Q: What does DFT-r2SCAN give for missing O atom with 2 H atoms added, near the boundary of amorphous ZrO2 on amorphous Al2O3 (0.1 Å into the amorphous Al2O3 from interface 1) (remark: one site in one model; the same calculation in HSE06 missed its lab check)?
A: The transition level above valence band of amorphous ZrO2 (+2/0) is 2.84 eV.

Task: estimate the DFT-HSE06 result for O vacancy near the amorphous ZrO2/amorphous SiO2 interface (2.0 Å into the amorphous ZrO2 from interface 2, at a site bonded to 3 Zr) (remark: one site in one model; a metastable level; the glass itself may hold the carrier; not converged with the cell's size; a lower structure may be missing; this method missed its lab check).
Answer: transition level above valence band of amorphous ZrO2 (+2/+1) 5.01 eV, transition level below conduction band of amorphous ZrO2 (+2/+1) 0.06 eV, transition level above valence band of amorphous SiO2 (+2/+1) 5.50 eV and transition level below conduction band of amorphous SiO2 (+2/+1) 1.97 eV